isolated slab with 12 metal-atom layers built from bulk ferroelectric Pca21 HfO<sub>2</sub> in the (011) orientation, polar along c, added OH⁻/H⁺ ion pairs at 1 per 37 Å² cell, anion on the positive face and cation on the negative
functional: LDA on r2SCAN+rVV10 geometries
remark: not checked against measurements; the bare film is only metastable
formation energy per pair of surface charges from the clean film and H<sub>2</sub>O (negative when energetically favoured): -3.876 eV

a free-standing (100) film of 6 cation layers cut from polar orthorhombic (Pca21) Hf0.5Zr0.5O2, polar axis c, Hf and Zr in alternate planes, with 2 × (O added as a peroxide) on each face per 26 Å² cell
functional: one-shot HSE06 on r2SCAN+rVV10 orbitals and geometries
remark: not checked against measurements; the bare film is only metastable
adsorption energy per O atom as peroxide, relative to the bare film and O<sub>2</sub> (negative if favorable): 0.539 eV
ionisation potential shift relative to the clean slab (measured from the bulk valence band maximum, averaged over the two faces): 1.16 eV